When a complex of a tungsten dopant on a hafnium site and an aluminum dopant on a zirconium site in ordered Hf0.5Zr0.5O2 (Pc) (polar orthorhombic phase, Hf and Zr in alternate (001) planes, charge -3, spin 1, about C1 symmetry, nucleus: O with 1 Al at 1.83 Å, 1 W at 2.09 Å and 1 Zr at 2.12 Å, 2.09 Å from the atom with the most spin) is calculated with PBEsol on HSE06 geometries (remark: the sign means little, as η is near 1), the ¹⁷O nuclear quadrupole coupling e²Qq/h is 2.74 MHz.

When a single Ga atom adsorbed on the bare Ta-terminated θ-TaN(0001) surface is calculated with rev-vdW-DF2, the nearest Ta neighbor distance at the minimum-energy binding site is 2.70 Å, the height above the topmost atom of the clean surface at the most stable adsorption site is 2.07 Å, the Bader charge in the most favourable adsorption site is -0.25 e and the absolute value of the Hirshfeld-projected spin moment on the adatom, most stable site is 0.00 Bohr magnetons.

When the recoil ejection of Ga from the surface of adsorbate-free GaSb(110) (gallium at a depth of 0.77 Å from the slab's highest atom, attached through 3 Ga–Sb bonds, recoiling perpendicularly outward, 0 K, 1.58 nm² cell) is calculated with r²SCAN molecular dynamics (remark: not checked against measurements; from the kinematics of one elastic head-on hit from behind, so not a sputtering threshold), the incident He ion energy E_i at which T_max reaches the recoil threshold is 25.5 eV, the incident Ne ion energy E_i at which T_max reaches the recoil threshold is 7.52 eV, the incident Ar ion energy E_i at which T_max reaches the recoil threshold is 5.65 eV, the incident Kr ion energy E_i at which T_max reaches the recoil threshold is 5.28 eV, the incident Xe ion energy E_i at which T_max reaches the recoil threshold is 5.78 eV and the threshold incident electron energy E_th for knock-on ejection is 146 keV.

When the gas-phase dissociative ionization e⁻ + TeH(OtBu) → Te(OtBu)⁺ + H + 2 e⁻ is calculated with CCSD(T)//ωB97X-D3(BJ) (remark: not checked against measurements), the 0 K thermochemical threshold energy is 10.54 eV.

When F on O's site next to P on Si's site in Si2N2O (Cmc21) (charge +1, spin 1/2, about C1 symmetry, nucleus: N with 1 P at 1.65 Å and 2 Si at 1.77 to 1.78 Å, 1.65 Å from the atom with the most spin) is calculated with PBEsol on HSE06 geometries, the ¹⁴N isotropic hyperfine coupling constant is 16.0 MHz, the dipolar hyperfine coupling T of ¹⁴N (A∥ = A_iso + 2T) is 7.32 MHz, the ¹⁴N quadrupole coupling constant e²qQ/h is -2.55 MHz and the spin-up minus spin-down electron count in the atom's Voronoi cell is 0.137 electrons.

When interstitial H near the interface of Al2O3 on cation-terminated In0.5Ga0.5As(001) (7.3 Å into the In0.5Ga0.5As from interface 1, the upper cation-terminated (001) face of In0.5Ga0.5As against Al2O3, bonded to 1 As at charge +1, bonded to 1 Ga at charge -1) is calculated with TASK (remark: one site in one model; a metastable level in HSE06; the same calculation in HSE06 missed its lab check), the (0/-1) charge transition level above the VBM of In0.5Ga0.5As is 0.25 eV.

We ran rev-vdW-DF2//r²SCAN+rVV10 on the H-covered 4H-SiC(0001) face (H:Si = 1:1 in the top layer) after 12.2 H per nm² are replaced by Br (surface unit cell of 0.98 nm²) (remark: a rebuilt layer, which a real surface needn't reach; on the hexagonally stacked one of this polytype's two terraces; r2SCAN+rVV10 missed its lab check on level shifts) and found that its ΔE_vac vs. the unmodified surface (referenced to the potential deep in the slab) is 0.03 eV.

When a complex of a sulfur dopant on a phosphorus site and an oxygen dopant on a phosphorus site in cubic GaP (charge +1, spin 1/2, about Cs symmetry, nucleus: Ga with 4 P at 2.35 to 2.36 Å, 3.93 Å from the atom with the most spin, mean of 2 alike) is calculated with DD-PBE0 on HSE06 geometries (remark: this charge is never the stable one), the spin-up minus spin-down electron count in the atom's Voronoi cell is 0.022 electrons.

When amorphous Ta2O5 with OH (rearranged, 0.8 HCl adsorbed per nm²) (surface unit cell of 1.27 nm²) is calculated with r²SCAN+rVV10 (remark: one patch of a glass that a learned potential made; the starting surface has a lower form), the initial mean Bader charge of surface Ta later bonded to 1 added Cl is 2.96 e, the mean atoms-in-molecules (AIM) Bader charge after the modification for surface Ta having 1 added Cl in its coordination shell is 2.99 e, the mean Ta–O back-bond length before modification, for back bonds that stay intact, surface Ta bonded to 1 of the added Cl is 1.958 Å and the mean interatomic distance along intact Ta–O back bonds in the modified surface, for surface Ta binding 1 added Cl is 2.009 Å.

We ran HISS on the oxygen-vacancy–nitrogen complex near the interface of o-HfO2(100) grown on a-SiO2 (depth into orthorhombic HfO2 from interface 1: 0.7 Å) (remark: one site in one model; the same calculation in HSE06 missed its lab check) and found that its (+2/+1) charge transition level above the VBM of orthorhombic HfO2 is 3.03 eV, its (+1/0) charge transition level above the VBM of orthorhombic HfO2 is 3.39 eV and its (0/-1) charge transition level above the VBM of orthorhombic HfO2 is 3.73 eV.

When rocksalt-structured AlN with 8.33% of its cation sites taken by Be and 8.33% by Ti (no applied stress, one SQS realization with cell contents Al40Be4Ti4N48) is calculated with HSE06 on r²SCAN+rVV10 geometries (remark: the same calculation in r2SCAN+rVV10 missed its lab check), the relative energy with respect to the wurtzite phase is 244.8 meV per formula unit.

When the second intermediate of Zr–O bond scission in Zr(OH)3–OZr(OH)3 (ZrO2 cluster model) by aqueous HF together with H3O⁺ (3 further explicit waters, etchant at 1 mol/L, its parts already together, a path on which the metal first binds the new group; at this point: with the bond whole and a new group other than water on the metal) is calculated with B3LYP-D4/C-PCM, the Zr-O bond distance (bond to the leaving group) is 2.168 Å, the length of the new Zr-F bond is 1.990 Å and the entering group–reaction centre–leaving group bond angle is 89 deg.

When a Ga atom (bonded to 4 O; 3.28 Å from the defect) at interstitial H (charge -1; as H on metal; nearest metals Ga at 1.7 Å, In at 1.8 Å, Ga at 2.7 Å, In at 3.1 Å and Ga at 3.3 Å) in amorphous In-Ga mixed oxide with a molar In-to-Ga ratio of 1:1 is calculated with HSE06 on r²SCAN geometries (remark: such values missed their lab check; a learned potential made the glass; usually not the lowest form at this charge; includes a lasting rearrangement of the glass), the ⁷¹Ga NMR quadrupolar coupling parameter C_Q is -14.3 MHz.

When the reaction ZrCl* + H* → Zr* + HCl* on Al-terminated D023-ZrAl3(110) is calculated with harmonic transition-state theory on RPBE//rev-vdW-DF2 (remark: no saddle was found on the path), the log10 of the reverse rate coefficient in s⁻¹ per surface site at 300 °C, for unit coverages of the reacting species is 12.9.

When the aqueous cleavage of the Si-H bond of SiH2(NH2)-H (a cluster model of hydrogen-rich nitride or polysilazane) by F⁻ (with 3 extra explicit water molecules and 1 M etchant, via an associative route) is calculated with DLPNO-CCSD(T)/CBS//B3LYP-D4 plus ωB97M-V/SMD solvation (remark: this method missed its lab check; the change with temperature is unreliable), the decadic logarithm of the Eyring–Polanyi rate per bond in s⁻¹ at 80 °C with etchant at 1 mol dm⁻³ is 0.3.

We ran r²SCAN on r²SCAN+rVV10 geometries on the reaction Hf-O + NH3 → Hf-NH2 + H-O of one molecule with one Hf-O bond in non-crystalline Hf2Si2O5N2 (lowest value found among bonds of this type) (remark: barely checked against measurements; a learned potential made the glass; probably about 0.2 eV too low, to judge by coupled cluster on molecules; the search is unsure in glasses with a metal; includes a lasting rearrangement of the glass) and found that its transition-state energy relative to the gas-phase molecule and pristine glass is 0.00 eV.